Calculated properties

Task: estimate the PBEsol result for tetragonal Ba2PtSe [No. 123].
Answer: formation energy per atom -1.24 eV per atom